Simulation summary

r²SCAN+rVV10 predicts that MgYPd [P-62m, #189] has a N(E) within ~0.4 eV of EF of 0.716 states/eV per atom.
vdW-DF-cx gives a neutral Ge vacancy in SnGe2Si5 [I-42m, #121] (32-atom cell, from the pure elements) (remark: doubtful: it includes the strain energy of another functional's geometry) an E_f of 3.2 eV.